Simulation summary

[DFT (PBEsol)] C in Cmcm: energy relative to the C2/m structure = 76.51 meV/atom
[SevenNet-l3i5 (machine-learned potential)] YCuS₂ in Pnma: energy relative to the C2/m structure = 3.85 meV/atom